Simulation summary

At the DFT (r2SCAN) level, substitutional Ti on the Sc site at the Al$_3$Sc(111)/Ru(0001) coincidence interface (minimum-energy site, one solute / 0.87 nm², 3:13 surface supercell match, θ = 16.1°, Ru strains 2.7% and 2.7%) (remark: an idealized interface, with no sites tried inside the Ru) shows a distance from the Ti solute to the nearest Ru atom of 2.75 Å, a distance from the Ti solute to the nearest Al atom of 2.76 Å, a Q$_{Bader}$(Ti solute) of 1.09 e and a Voronoi volume of the Ti solute of 15.5 Å3.